Computed values

Formula, Space group, observed, Method, Result
NdAuSb, No. 194, -, PBE, theoretical density 9.79 g cm⁻³; energy above the convex hull of competing phases -4 meV per atom; total density of states (TDOS) at EF 0.07 per eV per atom
ScSn₂NbO₆, No. 146, -, r2SCAN+rVV10, theoretical density 4.79 g cm⁻³; energy above the convex hull of competing phases 97 meV per atom; atomisation energy per atom 6.04 eV/atom
Lu₅Pb₃, No. 193, -, r2SCAN, theoretical density 11.49 g cm⁻³; atomisation energy per atom 4.35 eV/atom; total density of states (TDOS) at EF 0.493 per eV per atom
Li2BaPbO4, C2/m, -, r2SCAN, theoretical density 6.32 g cm⁻³; energy above the convex hull of competing phases 122 meV per atom; atomisation energy per atom 4.23 eV/atom
γ-LiBO₂, -, "LiBO2 (phase not stated): density = 2.18 g/cm³ (298 K, monoclinic)", r2SCAN, theoretical density 2.89 g cm⁻³; energy above the convex hull of competing phases -17 meV per atom
K4CuNiS4, I222, -, r2SCAN, theoretical density 2.68 g cm⁻³; energy above the convex hull of competing phases 20 meV per atom; atomisation energy per atom 3.36 eV/atom
NiB, No. 139, "NiB (CrB type, Cmcm): density = 7.13 g/cm³", r2SCAN, theoretical density 5.34 g cm⁻³; energy above the convex hull of competing phases 362 meV per atom; atomisation energy per atom 5.31 eV/atom; total density of states (TDOS) at EF 0.18 per eV per atom
NaNO3, Fdd2, "NaNO3 (R-3c): density = 2.3 g/cm³ (298 K), cohesive energy = 1795.4 kJ/mol (298 K)", r2SCAN, theoretical density 2.27 g cm⁻³; atomisation energy per atom 3.86 eV/atom
MnS, No. 215, "MnS (Fm-3m): cohesive energy = 773.7 kJ/mol (298.15 K, atomisation enthalpy at 298 K); MnS (cubic, Fm-3m): density = 3.99 g/cm³ (theoretical density)", PBE, theoretical density 3.30 g cm⁻³; energy above the convex hull of competing phases 20 meV per atom; atomisation energy per atom 4.11 eV/atom
Li2Ca3, I4/mmm, -, r2SCAN, theoretical density 1.28 g cm⁻³; atomisation energy per atom 1.80 eV/atom; total density of states (TDOS) at EF 0.63 per eV per atom
Zr₂Re₃Fe, No. 194, -, r2SCAN, theoretical density 13.12 g cm⁻³; atomisation energy per atom 6.82 eV/atom; total density of states (TDOS) at EF 0.559 per eV per atom
Zr₇Cu₂Te₂, No. 44, -, r2SCAN, theoretical density 7.12 g cm⁻³; energy above the convex hull of competing phases 34 meV per atom; atomisation energy per atom 5.18 eV/atom; total density of states (TDOS) at EF 0.83 per eV per atom
Fe₃Pt, No. 127, -, r2SCAN, theoretical density 11.47 g cm⁻³; energy above the convex hull of competing phases 39 meV per atom; atomisation energy per atom 5.09 eV/atom; total density of states (TDOS) at EF 0.57 per eV per atom
K₂WCl₆, No. 225, -, PBE, theoretical density 3.10 g cm⁻³; energy above the convex hull of competing phases -10 meV per atom; atomisation energy per atom 3.48 eV/atom; total density of states (TDOS) at EF 0.75 per eV per atom
ordered Zr₀.₅Ti₀.₅B₂, No. 191, -, PBE, theoretical density 5.36 g cm⁻³; energy above the convex hull of competing phases 17 meV per atom; atomisation energy per atom 7.10 eV/atom; total density of states (TDOS) at EF 0.11 per eV per atom
CsUF7, Pmmn, -, r2SCAN, theoretical density 4.55 g cm⁻³; atomisation energy per atom 4.83 eV/atom